Calculated properties

DFT-r2SCAN run on cubic Ta3Zn3N (Fd-3m, No. 227), (2 1 1)-oriented surface finished: surface energy σ = 2.26 J m-2
r2SCAN+rVV10 run on monoclinic Ga2TeS2 (Cc, No. 9), (2 0 -1)-oriented surface finished: surface energy σ = 0.51 J m-2
DFT-r2SCAN run on HfTeO5 (C2/c), (110) surface (remark: may be polar) finished: surface energy σ = 1.40 J m-2
DFT-r2SCAN run on hexagonal KPt5 (P6/mmm, No. 191), (10-10)-oriented surface finished: surface energy σ = 1.20 J m-2
r2SCAN+rVV10 run on tetragonal Cu2InGaS4 (I-42m, No. 121), (0 0 1)-oriented surface (remark: may be polar) finished: surface energy σ = 1.47 J m-2
DFT-r2SCAN run on orthorhombic Ho6CoTe2 (Amm2, No. 38), (0 1 1)-oriented surface finished: surface energy σ = 0.66 J m-2
DFT-r2SCAN run on monoclinic Ca16Ge16PN31 (C2, No. 5), (0 0 1)-oriented surface finished: surface energy σ = 1.43 J m-2
DFT-r2SCAN run on inverse spinel MgAl2O4 (P4122, No. 91), (1 1 0)-oriented surface (remark: may be polar) finished: surface energy σ = 2.79 J m-2 [lab value: MgAl2O4 (spinel, Fd-3m): mean surface energy 1.8 J/m² (surface enthalpy, derived indirectly, oxide melt solution calorimetry)]
DFT-r2SCAN run on rhombohedral ErLu2Fe9 (R-3m, No. 166), (01-12)-oriented surface finished: surface energy σ = 1.86 J m-2
r2SCAN+rVV10 run on rhombohedral AlSbO3 (R3m, No. 160), (10-10)-oriented surface finished: surface energy σ = 1.17 J m-2
DFT-r2SCAN run on tetragonal Pd5InAl2 (I4/mmm, No. 139), (1 1 6)-oriented surface finished: surface energy σ = 1.43 J m-2
DFT-r2SCAN run on tetragonal Ag16AlB15Se32 (I-4, No. 82), (1 0 2)-oriented surface finished: surface energy σ = 0.27 J m-2